- tetragonal ordered GeS0.2Se0.8 (I4/mmm): DFT-PBEsol ΔEf -0.24 eV atom⁻¹
- tetragonal AgAlSe2 (P42/m): WC (remark: doubtful: it includes the strain energy of another functional's geometry) structural energy difference relative to the P-4m2 form 36.54 meV per atom
- Co2NiMgN (P4/mmm): DFT (LDA) (remark: doubtful: it includes the strain energy of another functional's geometry) ΔEf -0.28 eV atom⁻¹
- CuHfO3 (R3c): r2SCAN+rVV10 ΔEf -2.47 eV atom⁻¹
- orthorhombic Sn2CN4 (Aea2): r2SCAN+D3(BJ) electron effective mass 0.54 m₀
- rhombohedral KRb2BiF6 (R3): r2SCAN+D3(BJ) (remark: doubtful: it includes the strain energy of another functional's geometry) ΔEf -2.84 eV atom⁻¹
- trigonal ZrWSeTe3 (P3m1): rVV10 (remark: without LO-TO splitting) highest Γ-point phonon frequency 244 cm⁻¹
- Li3Hg2In3Te8 (P-4): DFT-PBEsol bulk elastic modulus 29 GPa